amorphous InGaZnO4 of low density (5.53 g/cm³), In atom (bonded to 6 O at 2.11 to 2.32 Å) (the higher in coupling of 2 such), defect-free, quenched sample 5 by r²SCAN with semicore states (remark: such values missed their lab check, which had only other elements; a learned potential made the glass; the sign means little, as η is near 1) → C_Q(¹¹⁵In) -153 MHz
polar o-phase (Pca21) HfO$_{2}$ (011) film with 12 layers of metal ions and vacuum on both sides, c-axis polarization, per 37 Å² cell: 1 extra F⁻ on the positive side, 1 F in place of O on the negative side by r²SCAN+rVV10 (remark: not checked against measurements) → surface stress f$_{xx}$ (x along the 5.22 Å cell edge, tensile > 0) -0.12 N/m, tension-positive surface stress at right angles to the cell's 5.22 Å side 4.15 N/m, absolute value of the shear surface stress τ$_{xy}$ with x parallel to the 5.22 Å lattice vector 0.03 N/m